Calculated properties

Compound; Case; Functional; Calculated electronic band gap of the thin slab prior to the step, with surface states included [eV]; Vacuum-aligned HOMO level of the starting slab [eV]; E_LUMO − E_vac of the slab before reaction [eV]
GaN(10-10), with one OH on each top Ga and one H on each top N; etch step *Ga + *NH + HF(g) + NH3(g) → *Ga-F + *NH-H + NH3(g) (HF splitting its H-F bond over Ga and NH, with NH3 as the proton's relay), 0.99 nm² cell; HSE06-D3(BJ)//r2SCAN+rVV10; 3.84; -7.14; -3.30